DFT results

- zinc-blende CdTe in F-43m, Ba on Cd's site: HSE06 only stable charge 0.00 e
- Ga7AlAs8 in F-43m, Sc on Al's site, an ordered alloy: r2SCAN with HSE06 band edges only stable charge 0.00 e
- zinc orthostannate (Zn$_{2}$SnO$_{4}$) in P4$_{1}$22, Ti$_{\mathrm{Sn}}$: r2SCAN with HSE06 band edges (remark: this method missed its lab check) only stable charge 0.00 e
- cubic boron phosphide, vanadium incorporated on the B sublattice: HSE06 (remark: this method missed its lab check) only stable charge 0.00 e
- ordered GeSe$_{0.75}$S$_{0.25}$ in P$\bar{1}$, Be$_{\mathrm{Ge}}$, ordered alloy, Wyckoff 2i, site coordination 1 S + 2 Se, d$_{avg}$ = 2.53 Å: r2SCAN+rVV10 with HSE06 band edges (remark: a lower state may be missing) only stable charge 0.00 e
- tetragonal BTO, Pb$_{\mathrm{Ba}}$: r2SCAN with HSE06 band edges (remark: the perfect host is probably unstable at 0 K; a further charge may be stable) only stable charge 0.00 e
- BiSbTe$_{3}$ in P2/m, Sc$_{\mathrm{Sb}}$, ordered phase of the alloy: HSE06 (remark: this method missed its lab check) only stable charge 0.00 e
- zincblende zinc sulphide, Be$_{\mathrm{Zn}}$: r2SCAN with HSE06 band edges only stable charge 0.00 e
- cubic scandia in Ia$\bar{3}$, Er$_{\mathrm{Sc}}$, 24d site, 6-fold O coordination, mean distance 2.12 Å: HSE06 (remark: a further charge may be stable) only stable charge 0.00 e
- ordered AlSb$_{0.5}$As$_{0.5}$ in P$\bar{4}$m2, P$_{\mathrm{Sb}}$, ordered phase of the alloy: r2SCAN+rVV10 with HSE06 band edges only stable charge 0.00 e
- ordered In$_{0.75}$Al$_{0.25}$As in P$\bar{4}$3m, Gd$_{\mathrm{In}}$, ordered phase of the alloy: HSE06 only stable charge 0.00 e